{"formula": "monoclinic TaPtS₂Se₂", "sg": "P2/m, monoclinic", "case": "external pressure of 2 GPa", "xc": "r²SCAN+D3(BJ)", "unit-cell parameter a [Å]": 5.599, "b [Å]": 3.555, "unit cell dimension c [Å]": 6.052, "density [g cm⁻³]": 8.244, "average nearest-neighbor distance ⟨dNN⟩ [Å]": 2.461, "minimum first-shell coordination distance d_min of Se [Å]": 2.555}
{"formula": "Mn6S4SeTe", "sg": "Cm", "case": "+1.5% uniaxial strain along [001], other dimensions held", "xc": "HSE06", "remark": "not the ground state", "net spin moment [μB per atom]": 2.5}
{"formula": "orthorhombic Na₂SiSe₃", "sg": "Cmc2₁, orthorhombic", "xc": "r2SCAN", "formation energy [eV/atom]": -1.0}
{"formula": "VTaCS2", "sg": "P3m1", "xc": "r²SCAN+D3(BJ)", "atomic volume [Å³/atom]": 15}
{"formula": "hexagonal CsIF₂", "sg": "P6₃/mmc, hexagonal", "xc": "PET-MAD-S 1.6 (machine-learned potential)", "remark": "without LO-TO splitting", "maximum zone-center phonon frequency (no LO-TO splitting) [1/cm]": 476}
{"formula": "rhombohedral Ru₃Cu₂Si₅", "sg": "R-3m, rhombohedral", "xc": "N12", "electronic density of states near the Fermi level (within about 0.2 eV) [states/eV per atom]": 0.557}
{"formula": "monoclinic Mo₃VS₂Se₆", "sg": "Pm, monoclinic", "case": "+2.4% (001) biaxial strain", "xc": "r²SCAN+D3(BJ)", "unit-cell parameter a [Å]": 5.806, "b [Å]": 3.347, "unit cell dimension c [Å]": 12.55, "density [g cm⁻³]": 5.970, "average nearest-neighbor distance ⟨dNN⟩ [Å]": 2.483, "minimum first-shell coordination distance d_min of V [Å]": 2.478}
{"formula": "tetragonal Ti₄CrNi₃", "sg": "P4/mmm, tetragonal", "xc": "r2SCAN", "calculated VBM–CBM gap [eV]": 0.0}
{"formula": "trigonal SiP₂O₆F₂", "sg": "P-3, trigonal", "case": "+1.5% (0001) biaxial strain, out-of-plane dimension fixed", "xc": "HSE06+D3", "average nearest-neighbor distance ⟨dNN⟩ [Å]": 1.532, "minimum first-shell coordination distance d_min of Si [Å]": 1.762, "maximum first-shell Si–neighbour separation r_max [Å]": 1.762}
{"formula": "rhombohedral Zn₂Ga₃AlO₈", "sg": "R-3m, rhombohedral", "xc": "SevenNet-l3i5+D3(BJ) (machine-learned potential)", "formation energy [eV/atom]": -2.1}
{"formula": "trigonal SrBi₂O₆", "sg": "P-31m, trigonal", "xc": "r2SCAN", "calculated smallest direct gap [eV]": 1.946}
{"formula": "cubic pyrochlore Sc₂Ge₂O₇", "xc": "r2SCAN", "density [g cm⁻³]": 5.169, "average nearest-neighbor distance ⟨dNN⟩ [Å]": 1.933, "unit-cell parameter a [Å]": 9.627, "average Ge-site bond length (6 nearest neighbors) [Å]": 1.876}